DFT results

PBEsol run on TiPdZnAl intermetallic [F-43m, #216], (110) face, 6.5 Å slab finished: density of states within about 0.2 eV of the Fermi energy = 0.720 states/eV per atom
MACE-MPA-0 (machine-learned potential) run on TiAlPt10P2 [I4/mmm] finished: G_VRH = 65.29 GPa, modulus of elasticity (Hill average) = 178.2 GPa, largest normal-mode wavenumber at the simulation cell's Brillouin-zone center = 340.6 cm-1, E_mix (ref. TiPt5P and AlPt5P, both P4/mmm) = 2.225 meV per atom, polycrystalline Poisson's ratio ν (Hill average) = 0.364, longitudinal wave speed c_L in a polycrystal = 4.347 km/s
AM05 run on As4 B5 Ga3 N4 [Cm, #8], neutral Ga_As defect (site 3 of 4), 32-atom supercell finished: density of states within about 0.4 eV of the Fermi energy = 0.099 states/eV per atom
r2SCAN run on La1 N1 Ni2 Sb1 [Cmcm, #63], (100) face, 7.5 Å slab finished: work function = 3.9 eV